First-principles data

With DFT (LDA), we obtain for ordered Co₂Si₀.₅Ge₀.₅ [Pmn2₁] (on the lattice of Ru4SiGe) an electronic DOS in a window of about ±0.4 eV centered on the Fermi energy of 1.370 states/eV per atom, a spin polarization around the Fermi energy of -49.34 % and a max. atomic spin moment ms of 1.143 μ_B.

With DFT-r2SCAN, we obtain for Lu₂IrCrO₈ [Cmmm] an electronic DOS in a window of about ±0.4 eV centered on the Fermi energy of 0.333 states/eV per atom, a spin polarization around the Fermi energy of 67.25 % and a max. atomic spin moment ms of 1.646 μ_B.